DFT results

Q: What does rev-vdW-DF2 give for the reaction AlCpCl2* → AlCl2* + (Cp)* on Al-terminated θ-CuAl2(001) (remark: this method puts whole depositions too far uphill)?
A: The ΔE_rxn (species adsorbed separately) is -0.05 eV.

Task: estimate the HSE06 on r²SCAN geometries result for a Zn atom (bonded to 4 O at 1.92 to 1.99 Å) in InGaZnO₄ (amorphous, low density, 5.53 g/cm³) (defect-free, quenched sample 1) (remark: such values missed their lab check; a learned potential made the glass).
Answer: C_Q(⁶⁷Zn) 26.0 MHz

Task: estimate the ωB97X-D3(BJ) result for gaseous AlHPh (name: hydrido(phenyl)aluminium).
Answer: distance between the central Al atom and a coordinating H atom 1.607 Å, distance between the central Al atom and a coordinating C atom 1.954 Å and C-Al-H bond angle 116 degrees

Q: What does LAK on r²SCAN geometries give for an O atom (bonded to 3 Ga; 2.26 Å from the defect) at interstitial H (charge +1; as a hydroxyl; nearest metals Ga at 2.3 Å, Ga at 2.3 Å, Ga at 2.8 Å, Ga at 2.8 Å and Ga at 3.2 Å) in amorphous Ga₂O₃ (a-Ga₂O₃) (remark: such values missed their lab check; a learned potential made the glass)?
A: The ¹⁷O QCC (C_Q) is 3.30 MHz.